Simulation summary

Task: estimate the r2SCAN result for a Ti atom (bonded to 4 N at 2.02 to 2.11 Å and 1 O at 2.11 Å; 3.0 Å from the defect's centre; in the electrode's outer plane that the polarization points towards) at a Ti vacancy (in the electrode's outer plane that the polarization points towards) in a stack of orthorhombic Hf0.5Zr0.5O2 sandwiched between two TiN(111) electrodes (remark: one small model of the interface; atoms move off their sites; the stack's own moments are left out).
Answer: Bader charge of Ti (ground state) 1.48 e

Task: estimate the r2SCAN result for a complex of an O atom occupying a S lattice site and a Ti atom occupying a Mo lattice site in molybdenite (MoS2) (P63/mmc, hexagonal) (2H polytype, at the measured lattice, charge 0, atom: Ti with 1 O at 2.00 Å and 5 S at 2.42 to 2.44 Å, part of the defect).
Answer: Bader charge of Ti (ground state) 1.70 e